Relaxed structures from a DFT study of interstitial Ag near the interface of amorphous HfO2 on amorphous InGaZn4O7

They can include metastable forms and reference structures, such as a clean host or a free molecule. Learned potentials proposed many of the starting structures, and made any amorphous part.

A periodic cell (AgGa11Hf40In11O157Zn44, charge +3), relaxed in r2SCAN:
264
Lattice="11 0 0 0 11 0 0 0 26.5684" pbc="T T T"
O 7.657 8.496 0.066
O 4.618 8.553 0.058
O 3.071 6.522 0.475
O 10.825 6.934 0.689
In 1.509 2.683 0.781
Ag 6.907 6.851 0.928
Zn 9.378 5.429 1
O 9.854 9.506 1.052
Zn 0.167 10.892 1.062
Zn 2.971 8.441 1.202
O 1.95 10.056 1.155
Zn 6.117 1.605 1.288
O 1.429 4.641 1.446
O 5.411 10.711 1.439
O 5.963 5.153 1.534
In 7.935 10.271 1.51
Zn 3.457 0.16 1.811
Zn 4.258 6.069 1.945
O 10.965 1.661 1.99
O 7.936 1.285 2.192
O 8.5 6.832 2.315
Zn 10.177 8.022 2.321
O 2.71 1.911 2.356
O 8.922 4.105 2.432
Ga 9.347 2.297 2.679
Zn 6.867 4.033 2.845
O 4.092 7.832 2.846
O 5.611 2.546 2.984
Zn 5.332 9.265 2.975
Zn 1.402 5.255 3.215
O 7.178 9.567 3.336
O 3.459 5.419 3.625
Zn 1.043 1.874 3.653
In 3.681 3.276 3.706
O 0.048 6.604 3.664
O 4.055 10.677 3.829
O 10.25 9.214 4.003
Zn 5.549 0.913 4.243
In 8.931 5.775 4.152
O 1.623 3.599 4.34
O 9.911 1.934 4.46
O 7.079 4.813 4.609
Zn 10.175 0.028 4.734
Ga 3.554 7.069 4.655
O 2.197 8.471 4.671
Ga 0.423 8.013 4.835
Zn 8.215 8.986 4.813
O 1.325 0.422 5.058
Ga 2.809 10.178 5.081
O 4.614 2.377 5.351
Zn 6.2 3.447 5.649
O 8.213 7.236 5.618
O 5.064 7.528 5.597
O 9.994 5.028 5.811
Zn 1.007 4.727 5.872
O 6.077 0.041 6.045
Zn 9.514 3.133 6.071
Zn 6.469 6.248 6.126
O 8.882 10.425 6.093
O 2.358 6.134 6.21
Ga 1.157 1.459 6.636
O 0.04 7.925 6.61
Zn 5.408 9.144 6.648
O 7.735 2.516 6.707
O 3.535 9.95 6.783
Ga 7.662 0.609 6.885
Zn 4.58 1.153 6.857
O 0.411 3.099 6.884
O 5.376 4.728 6.955
In 9.424 6.617 7.345
Zn 10.26 9.631 7.434
O 2.745 1.304 7.525
Zn 3.65 5.336 7.505
O 10.998 0.438 7.648
Zn 1.768 7.511 7.719
O 7.66 5.578 8.003
O 6.322 8.441 8.247
O 5.23 2.06 8.479
In 6.563 3.712 8.471
Ga 2.647 10.551 8.462
O 7.631 0.322 8.684
Zn 0.633 3.94 8.709
O 10.779 5.688 8.695
O 9.382 8.439 8.732
O 1.38 9.203 8.684
O 3.398 6.961 8.831
O 2.594 4.219 8.881
Zn 3.292 2.421 9.222
Ga 0.204 0.992 9.42
Zn 4.628 8.405 9.351
In 6.763 6.502 9.631
O 4.165 10.294 9.579
Zn 5.705 0.624 9.673
O 10.674 2.671 9.809
In 7.701 9.412 9.757
O 1.98 0.781 9.883
O 5.346 4.948 10.031
In 10.958 9.025 10.34
O 10.039 10.936 10.325
Zn 8.268 1.396 10.41
O 7.373 3.167 10.418
In 3.282 5.556 10.462
Ga 10.325 5.97 10.453
O 6.04 8.063 10.782
O 8.471 6.162 10.869
O 4.08 2.118 11.016
O 0.606 7.173 10.985
O 6.912 0.027 11.078
Zn 5.574 3.386 11.373
In 3.294 -0.001 11.53
O 8.94 8.911 11.477
Zn 8.45 4.314 11.644
O 10.452 4.606 11.712
Zn 10.793 2.671 11.778
O 1.544 9.804 11.901
O 2.303 4.604 12.084
O 3.721 6.926 12.078
Zn 2.068 7.976 12.172
Zn 9.395 10.671 12.237
O 9.098 1.643 12.277
Zn 2.758 2.679 12.42
Zn 8.324 7.433 12.548
Ga 5.182 7.983 12.527
O 4.706 9.764 12.565
Zn 6.378 10.799 12.933
O 1.018 1.857 13.001
Zn 0.576 5.453 13.1
O 5.149 4.029 13.164
O 3.712 0.968 13.442
O 6.55 7.058 13.378
O 8.195 4.133 13.565
Zn 3.505 5.141 13.596
Zn 1.016 10.908 13.714
O 6.55 1.629 13.77
O 1.376 7.141 13.761
Ga 8.278 2.297 13.851
O 9.548 6.689 13.88
O 10.195 10.005 13.868
Zn 6.49 5.117 13.954
Zn 10.741 8.155 14.324
O 7.148 9.611 14.288
O 2.967 3.227 14.438
Zn 4.074 10.281 14.596
Hf 4.82 2.236 14.675
O 10.939 4.296 14.662
O 4.515 8.245 14.732
O 2.168 9.757 14.874
Hf 1.148 2.721 15.022
O 9.296 1.538 15.184
Hf 9.276 5.287 15.344
O 3.121 5.79 15.398
Hf 2.568 7.744 15.401
Hf 8.732 10.346 15.373
Hf 6.486 7.863 15.523
O 7.25 5.915 15.601
O 0.977 0.891 15.651
O 4.774 0.689 16.018
O 5.14 3.778 16.018
O 8.459 8.361 16.109
O 0.631 7.952 16.153
O 8.206 3.788 16.252
O 7.543 0.458 16.587
O 10.247 10.018 16.624
O 1.858 3.321 16.862
Hf 1.304 10.278 16.877
Hf 3.411 4.641 17.045
O 5.354 6.551 17.022
O 5.878 9.082 17.051
Hf 8.743 2.075 17.219
O 9.797 6.035 17.154
O 2.879 8.759 17.187
Hf 6.585 4.708 17.357
Hf 10.065 8.055 17.445
Hf 5.836 0.049 17.675
O 1.938 0.664 18.144
O 10.271 3.495 18.067
Hf 4.437 7.911 18.205
O 10.119 1.017 18.345
O 7.245 2.844 18.335
O 2.95 6.181 18.295
O 4.862 4.239 18.477
Hf 0.91 2.277 18.56
O 0.322 9.376 18.67
O 7.663 5.811 18.77
O 8.735 8.649 18.929
O 4.658 9.886 18.963
O 7.452 0.238 19.067
O 5.089 1.481 19.249
Hf 9.559 5.072 19.175
O 2.287 3.751 19.335
O 0.305 6.814 19.386
Hf 9.333 10.589 19.603
O 5.563 7.334 19.846
Hf 1.877 5.683 20.043
Hf 4.175 3.196 20.063
Hf 7.616 7.559 20.206
Hf 7.185 1.957 20.315
O 8.649 3.587 20.395
Hf 1.034 8.746 20.392
O 0.573 1.929 20.559
O 2.754 7.553 20.568
Hf 4.338 10.948 20.584
O 10.92 4.622 20.777
O 2.379 10.258 20.763
O 8.945 1.093 20.907
O 9.024 6.376 20.865
O 5.9 3.471 21.079
O 10.818 10.288 21.108
O 3.308 1.66 21.201
O 3.612 5.025 21.268
O 8.294 9.406 21.331
O 6.149 0.485 21.482
Hf 9.996 2.709 21.6
Hf 4.642 7.287 21.712
O 4.84 9.334 21.746
Hf 1.562 0.733 21.936
O 6.719 7.664 22.133
O 10.889 7.937 22.135
O 1.389 5.924 22.332
Hf 10.238 5.846 22.366
Hf 6.682 9.867 22.562
O 7.766 2.495 22.711
O 1.561 3.092 22.894
Hf 6.462 4.031 22.957
Hf 9.97 9.822 22.969
O 10.768 1.108 23.063
Hf 2.848 4.507 23.111
O 8.021 5.424 23.155
O 1.294 9.765 23.182
O 10.193 3.977 23.287
O 5.338 5.957 23.348
O 3.459 7.728 23.284
Hf 1.463 7.703 23.532
O 4.529 3.365 23.565
O 8.272 10.797 23.584
O 2.488 0.841 23.83
O 8.776 8.169 23.952
Hf 7.155 6.964 24.138
O 5.697 0.622 24.292
O 5.931 8.774 24.354
Hf 0.397 2.514 24.548
Hf 7.737 1.47 24.571
O 0.034 6.718 24.637
O 2.596 5.75 24.7
Hf 4.034 1.841 24.857
O 6.982 3.517 24.936
Zn 9.001 4.281 24.928
O 10.684 9.585 24.992
O 9.413 2.262 25.206
Hf 4.078 7.237 25.203
Hf 1.796 10.412 25.159
O 2.205 8.387 25.375
O 2.39 2.994 25.454
O 8.629 6.05 25.791
O 5.877 6.283 25.782
Hf 9.689 8.061 25.831
O 3.688 0.021 25.887
O 0.074 4.13 25.898
Hf 5.579 10.179 25.88
O 0.78 0.982 26.032
O 7.31 0.274 26.282
Zn 5.811 4.239 26.295
Hf 1.221 5.768 26.288
O 4.984 2.514 26.553

A periodic cell (AgGa11Hf40In11O157Zn44, charge +3), relaxed in r2SCAN:
264
Lattice="11 0 0 0 11 0 0 0 26.5684" pbc="T T T"
O 7.493 8.97 0.124
O 4.796 8.444 0.273
O 2.928 6.593 0.6
O 10.711 7.026 0.679
In 1.534 2.64 0.791
Ag 6.703 7.282 0.784
Zn 9.165 5.642 1.077
O 9.785 9.625 1.084
Zn 0.207 10.902 1.081
Zn 5.989 1.756 1.319
O 5.981 5.47 1.316
O 1.965 10.03 1.315
O 1.301 4.592 1.44
Zn 2.931 8.42 1.416
O 5.389 10.793 1.499
In 7.923 10.52 1.607
Zn 3.453 0.135 1.955
O 10.911 1.696 1.99
Zn 4.236 6.007 1.968
Zn 10.109 8.095 2.329
O 7.805 1.45 2.395
O 2.692 1.882 2.39
O 8.909 4.21 2.428
O 8.458 6.964 2.431
O 5.45 3.166 2.548
Ga 9.323 2.404 2.712
Zn 6.853 4.407 2.729
O 4.159 7.772 2.907
Zn 5.333 9.223 2.907
Zn 1.429 5.203 3.221
O 7.063 9.893 3.548
O 3.43 5.402 3.635
Zn 1.026 1.883 3.655
In 3.754 3.228 3.709
O 0.086 6.573 3.666
O 4.078 10.591 3.906
O 10.225 9.217 4.017
In 9.004 5.834 4.174
Zn 5.876 0.396 4.341
O 1.721 3.546 4.401
O 9.953 1.974 4.467
O 7.135 4.884 4.595
O 2.192 8.421 4.582
Ga 3.56 7.018 4.697
Zn 10.212 0.048 4.754
Ga 0.423 7.997 4.814
Zn 8.218 9.012 4.86
O 1.326 0.381 5.045
O 5.036 2.113 5.021
Ga 2.795 10.101 5.11
Zn 6.388 3.396 5.524
O 8.252 7.272 5.645
O 5.072 7.448 5.662
O 10.039 5.029 5.838
Zn 1.053 4.733 5.891
Zn 9.579 3.131 6.105
Zn 6.502 6.188 6.131
O 8.926 10.447 6.114
O 2.413 6.139 6.216
O 6.084 10.896 6.294
Ga 1.219 1.444 6.612
O 0.095 7.933 6.603
O 7.797 2.479 6.721
Zn 4.703 1.301 6.762
O 5.358 4.559 6.85
Zn 5.361 9.04 6.753
O 3.385 9.647 6.825
O 0.479 3.084 6.893
Ga 7.715 0.579 6.963
O 2.87 1.225 7.382
In 9.449 6.632 7.359
Zn 10.332 9.618 7.445
Zn 3.712 5.323 7.502
O 0.061 0.434 7.636
Zn 1.933 7.644 7.622
O 7.608 5.594 7.939
O 6.351 8.391 8.326
In 6.572 3.711 8.438
Ga 2.686 10.526 8.43
O 5.258 2.051 8.47
Zn 0.652 3.93 8.718
O 10.703 5.616 8.712
O 9.404 8.44 8.73
O 1.389 9.207 8.718
O 7.708 0.326 8.754
O 3.455 6.954 8.822
O 2.618 4.199 8.859
Zn 3.325 2.405 9.192
Ga 0.234 0.982 9.411
Zn 4.643 8.394 9.445
In 6.753 6.506 9.621
O 4.19 10.286 9.571
Zn 5.722 0.619 9.676
O 2.039 0.817 9.795
O 10.687 2.653 9.803
In 7.718 9.397 9.792
O 5.341 4.941 9.989
In 10.972 8.998 10.339
O 10.107 10.921 10.348
Zn 8.268 1.405 10.428
O 7.371 3.176 10.402
In 3.278 5.55 10.448
Ga 10.312 5.954 10.46
O 6.054 8.044 10.844
O 8.457 6.159 10.859
O 4.102 2.11 11
O 0.609 7.143 10.988
O 6.908 0.019 11.093
Zn 5.576 3.396 11.356
In 3.313 0.003 11.509
O 8.96 8.901 11.485
Zn 8.436 4.313 11.641
O 10.436 4.592 11.717
Zn 10.787 2.663 11.767
O 1.57 9.808 11.882
O 2.3 4.594 12.065
O 3.715 6.918 12.067
Zn 2.072 7.975 12.165
Zn 9.42 10.669 12.233
O 9.093 1.636 12.273
Zn 2.762 2.671 12.396
Zn 8.307 7.426 12.542
Ga 5.164 7.972 12.574
O 4.698 9.762 12.571
Zn 6.373 10.791 12.94
O 1.02 1.837 12.97
Zn 0.574 5.444 13.086
O 5.14 4.024 13.152
O 3.702 0.97 13.424
O 6.551 7.037 13.393
O 8.184 4.123 13.558
Zn 3.487 5.121 13.604
O 1.371 7.131 13.748
Zn 1.029 10.891 13.691
O 6.542 1.624 13.771
Ga 8.269 2.289 13.846
O 9.538 6.679 13.874
O 10.201 9.993 13.865
Zn 6.481 5.101 13.956
Zn 10.732 8.14 14.314
O 7.153 9.588 14.275
O 2.952 3.22 14.41
O 10.93 4.279 14.64
Zn 4.064 10.274 14.578
Hf 4.806 2.234 14.665
O 4.511 8.21 14.694
O 2.17 9.739 14.857
Hf 1.134 2.7 14.989
O 9.3 1.529 15.168
Hf 9.273 5.272 15.333
O 3.093 5.767 15.413
Hf 2.561 7.724 15.385
Hf 8.731 10.332 15.363
Hf 6.495 7.844 15.509
O 0.973 0.868 15.623
O 7.25 5.899 15.601
O 4.756 0.674 15.994
O 5.109 3.768 16.02
O 0.626 7.943 16.142
O 8.454 8.349 16.11
O 8.193 3.773 16.232
O 7.527 0.453 16.554
O 10.238 10.004 16.622
O 1.83 3.3 16.826
Hf 1.297 10.265 16.859
O 5.347 6.538 17.001
O 5.857 9.077 17.012
Hf 3.38 4.624 17.073
O 9.797 6.024 17.138
Hf 8.731 2.065 17.194
O 2.877 8.748 17.165
Hf 6.572 4.701 17.348
Hf 10.069 8.039 17.442
Hf 5.823 0.042 17.651
O 1.927 0.655 18.119
O 10.243 3.494 18.06
Hf 4.44 7.905 18.165
O 10.113 1.012 18.314
O 7.224 2.824 18.307
O 2.938 6.183 18.315
Hf 0.889 2.267 18.524
O 4.855 4.237 18.484
O 0.315 9.363 18.662
O 7.652 5.812 18.75
O 8.734 8.639 18.93
O 7.449 0.211 19.028
O 4.668 9.86 18.951
O 5.07 1.456 19.208
Hf 9.541 5.077 19.162
O 2.272 3.746 19.255
O 0.269 6.81 19.379
Hf 9.334 10.58 19.58
O 5.576 7.37 19.816
Hf 1.843 5.643 20.05
Hf 4.145 3.179 20.055
Hf 7.616 7.596 20.219
Hf 7.171 1.938 20.261
O 8.613 3.596 20.373
Hf 1.009 8.72 20.392
O 0.566 1.936 20.535
O 2.713 7.522 20.621
Hf 4.319 10.928 20.558
O 2.36 10.238 20.692
O 10.902 4.625 20.756
O 8.934 1.085 20.862
O 8.963 6.359 20.896
O 5.868 3.362 21.082
O 10.83 10.292 21.092
O 3.291 1.629 21.169
O 3.519 4.938 21.233
O 6.138 0.475 21.435
O 8.34 9.464 21.354
Hf 9.958 2.701 21.572
Hf 4.625 7.335 21.647
O 4.742 9.377 21.838
Hf 1.543 0.706 21.872
O 6.711 7.867 22.122
O 10.863 7.918 22.144
Hf 10.203 5.832 22.385
O 1.353 5.902 22.376
Hf 6.641 9.952 22.624
O 7.855 2.499 22.69
O 5.655 5.832 22.691
O 1.647 3.119 22.9
Hf 6.48 4.002 22.913
Hf 9.927 9.829 22.925
O 10.792 1.093 23.031
Hf 2.858 4.564 23.14
O 1.354 9.701 23.136
O 10.254 3.914 23.243
O 8.218 5.441 23.332
O 3.513 7.372 23.35
Hf 1.459 7.662 23.541
O 4.573 3.409 23.599
O 8.269 10.818 23.621
O 2.451 0.852 23.787
Hf 7.039 6.964 23.994
O 8.688 8.232 23.989
O 5.728 0.576 24.251
O 5.883 8.789 24.415
Hf 0.432 2.504 24.507
Hf 7.775 1.522 24.592
O 10.955 6.797 24.66
Hf 4.033 1.815 24.803
O 2.485 5.712 24.832
O 7.082 3.544 24.935
Zn 9.039 4.257 24.902
O 10.679 9.644 24.959
Hf 1.795 10.423 25.089
O 9.489 2.178 25.199
O 5.59 6.071 25.267
O 2.229 8.442 25.348
Hf 3.949 7.215 25.383
O 2.359 2.958 25.458
O 10.944 4.191 25.795
Hf 9.593 8.211 25.823
O 3.713 10.945 25.831
Hf 5.655 10.204 25.923
O 8.318 6.385 25.984
O 0.824 0.958 26.06
Zn 5.766 4.307 26.19
Hf 1.063 5.774 26.333
O 7.23 0.531 26.372
O 4.967 2.554 26.415

A periodic cell (AgGa11Hf40In11O157Zn44, charge +4, net moment 1 μB), relaxed in r2SCAN:
264
Lattice="11 0 0 0 11 0 0 0 26.5684" pbc="T T T"
O 3.033 6.421 0.403
O 10.79 6.747 0.669
In 1.436 2.555 0.808
Zn 9.544 5.017 0.917
O 6.562 8.797 0.967
O 9.664 9.399 0.964
Zn 0.008 10.803 1.037
Zn 6.145 1.645 1.1
O 7.524 4.87 1.081
Ag 7.043 6.853 1.084
O 1.826 9.958 1.068
Zn 2.855 8.329 1.185
O 1.468 4.524 1.374
O 5.237 10.892 1.472
In 7.877 10.382 1.619
Zn 3.315 0.062 1.907
O 10.837 1.516 2.043
Zn 4.003 5.864 1.988
O 4.947 4.18 2.209
Zn 10.043 7.906 2.226
O 7.74 1.548 2.287
O 2.641 1.843 2.38
O 9.638 4.182 2.714
O 8.267 7.14 2.676
O 4.069 7.734 2.698
Zn 5.397 9.085 2.662
Ga 9.317 2.365 2.809
Zn 6.718 4.447 2.766
Zn 1.107 5.085 3.171
In 3.602 3.345 3.608
O 10.962 6.607 3.624
O 6.999 9.941 3.566
Zn 0.998 1.755 3.667
O 3.056 5.5 3.701
O 3.953 10.518 3.839
O 10.127 9.195 3.941
In 9.015 5.727 4.171
Zn 5.709 0.298 4.27
O 1.584 3.47 4.377
O 9.844 1.857 4.549
O 7.172 4.726 4.543
O 2.101 8.406 4.548
Ga 3.449 7.052 4.634
Zn 8.145 8.883 4.748
Zn 10.1 10.961 4.748
O 4.978 2.171 4.791
Ga 0.324 8.014 4.78
O 1.242 0.306 5.06
Ga 2.731 10.065 5.101
Zn 6.345 3.328 5.544
O 8.181 7.177 5.64
O 5.01 7.436 5.551
Zn 1.049 4.687 5.904
O 10.033 4.994 5.883
Zn 9.553 3.094 6.122
Zn 6.45 6.177 6.091
O 8.812 10.35 6.109
O 2.328 6.131 6.31
O 5.962 10.935 6.258
Ga 1.152 1.387 6.612
Zn 4.627 1.38 6.638
O 0.004 7.95 6.575
O 7.741 2.444 6.729
Zn 5.307 9.014 6.696
O 5.349 4.569 6.814
O 3.328 9.573 6.808
Ga 7.631 0.531 6.915
O 0.448 3.036 6.926
O 2.837 1.18 7.319
In 9.435 6.582 7.345
Zn 10.198 9.603 7.41
Zn 3.686 5.314 7.493
Zn 1.886 7.612 7.62
O 0.021 0.375 7.67
O 7.612 5.538 7.95
O 6.322 8.363 8.272
O 5.211 2.053 8.405
In 6.563 3.684 8.428
Ga 2.682 10.484 8.406
O 7.67 0.288 8.72
Zn 0.654 3.916 8.728
O 10.705 5.608 8.735
O 9.365 8.411 8.757
O 1.415 9.144 8.759
O 2.623 4.175 8.867
O 3.466 6.919 8.853
Zn 3.31 2.375 9.175
Ga 0.247 0.958 9.426
Zn 4.637 8.373 9.394
Zn 5.756 0.582 9.549
O 4.215 10.274 9.532
In 6.755 6.482 9.592
O 2.061 0.783 9.762
In 7.688 9.378 9.801
O 10.763 2.633 9.879
O 5.36 4.912 9.99
In 10.928 8.966 10.293
Zn 8.277 1.372 10.442
O 7.378 3.137 10.399
O 10.116 10.911 10.383
In 3.304 5.511 10.451
Ga 10.307 5.922 10.48
O 6.079 8.036 10.81
O 8.446 6.135 10.871
O 4.064 2.136 11.011
O 0.563 7.148 11.047
O 6.892 0.03 11.073
Zn 5.588 3.37 11.355
In 3.399 0.028 11.475
O 8.944 8.915 11.522
Zn 8.437 4.278 11.638
Zn 10.832 2.65 11.843
O 10.441 4.577 11.758
O 1.648 9.838 11.894
O 2.299 4.611 12.096
O 3.742 6.915 12.091
Zn 2.092 7.976 12.112
O 9.122 1.63 12.294
Zn 9.434 10.658 12.272
Zn 2.781 2.684 12.464
Zn 8.303 7.396 12.519
Ga 5.197 7.995 12.523
O 4.738 9.776 12.559
Zn 6.398 10.818 12.937
O 5.165 4.054 13.138
Zn 0.597 5.523 13.075
O 1.027 1.82 13.152
O 3.775 1.006 13.438
O 6.543 7.089 13.43
O 8.198 4.133 13.576
Zn 3.523 5.186 13.587
Zn 1.094 10.843 13.568
O 6.571 1.642 13.774
O 9.575 6.681 13.829
O 1.385 7.253 13.76
Ga 8.297 2.293 13.858
O 10.253 10.056 13.945
Zn 6.48 5.122 14.006
Zn 10.695 8.169 14.323
O 7.186 9.659 14.338
O 3.006 3.261 14.445
Zn 4.113 10.379 14.626
Hf 4.863 2.294 14.684
O 0.007 4.336 14.666
O 4.533 8.371 14.767
O 2.156 10.026 15.008
Hf 1.186 2.79 15.086
O 9.317 1.528 15.182
Hf 9.288 5.282 15.282
O 3.152 5.933 15.372
Hf 2.603 7.879 15.355
Hf 8.763 10.359 15.423
Hf 6.564 7.911 15.532
O 7.299 5.953 15.623
O 5.225 3.877 15.97
O 4.819 0.766 16.054
O 0.619 8.146 16.122
O 8.593 8.378 16.099
O 8.25 3.772 16.232
O 0.876 1.27 16.291
O 7.58 0.47 16.623
O 1.992 3.541 16.864
O 10.238 10.155 16.883
Hf 3.54 4.839 17.045
O 5.351 6.547 17.022
Hf 1.377 10.331 17.019
O 9.845 5.965 17.088
O 5.959 9.093 17.081
Hf 8.802 2.093 17.211
O 2.944 8.778 17.173
Hf 6.661 4.706 17.367
Hf 10.215 7.922 17.552
Hf 5.869 0.079 17.707
O 10.302 3.353 18.124
Hf 4.497 7.936 18.217
O 2.187 0.57 18.341
O 10.197 0.85 18.313
Hf 1.111 2.239 18.357
O 7.332 2.872 18.355
O 3.017 6.263 18.401
O 4.936 4.259 18.466
O 0.56 9.188 18.675
O 7.717 5.841 18.75
O 8.812 8.581 18.928
O 4.724 9.894 19.002
O 7.463 0.253 19.099
Hf 9.617 5.047 19.167
O 0.219 6.604 19.183
O 5.158 1.513 19.281
O 2.331 3.743 19.347
Hf 9.265 10.516 19.653
O 5.545 7.327 19.907
Hf 4.226 3.241 20.061
Hf 1.845 5.636 20.077
Hf 7.634 7.516 20.207
O 0.669 1.877 20.409
Hf 7.223 2.006 20.392
O 8.695 3.607 20.45
Hf 1.151 8.835 20.504
Hf 4.414 10.989 20.615
O 10.97 4.595 20.741
O 2.712 7.507 20.783
O 9.004 1.129 20.868
O 9.015 6.328 20.894
O 2.48 10.287 20.867
O 5.938 3.566 21.09
O 10.851 10.305 21.081
O 3.409 1.699 21.261
O 3.62 4.964 21.307
O 8.296 9.412 21.264
O 6.2 0.475 21.513
Hf 10.17 2.707 21.48
Hf 4.668 7.335 21.808
O 4.858 9.347 21.816
Hf 1.626 0.811 21.916
O 0.003 7.858 22.025
O 6.765 7.667 22.146
O 1.397 5.782 22.3
Hf 10.213 5.812 22.425
Hf 6.743 9.824 22.566
O 7.605 2.465 22.712
O 1.504 2.949 22.749
O 10.779 1.078 22.967
Hf 6.437 4.072 23.009
Hf 10.02 9.892 22.971
Hf 2.772 4.376 23.072
O 10.236 3.867 23.245
O 1.321 9.641 23.228
O 8.125 5.42 23.325
O 5.39 6.037 23.484
Hf 1.524 7.576 23.464
O 3.522 7.812 23.473
O 8.265 10.84 23.521
O 4.523 3.387 23.611
O 8.981 8.248 23.799
O 2.337 0.854 23.923
Hf 7.304 7.081 24.238
O 5.592 0.635 24.401
O 10.924 6.476 24.402
Hf 0.336 2.37 24.495
O 6.228 8.871 24.476
Hf 7.656 1.434 24.553
O 2.543 5.731 24.604
Zn 8.989 4.131 24.829
Hf 3.954 1.857 24.914
O 7.057 3.516 24.954
O 10.581 9.936 24.984
O 9.414 2.076 25.122
Hf 4.155 6.947 25.226
Hf 1.744 10.315 25.254
O 2.188 3.146 25.384
O 1.406 8.158 25.469
Hf 10.101 8.055 25.637
O 8.513 6.838 25.835
O 3.575 0.152 25.991
O 10.675 4.177 26.002
O 5.923 6.257 25.981
Hf 5.455 10.173 25.969
O 0.774 0.969 26.095
Hf 1.192 5.647 26.233
O 4.101 8.664 26.184
O 7.246 0.332 26.363
Zn 6.002 4.243 26.43
O 4.967 2.604 26.511
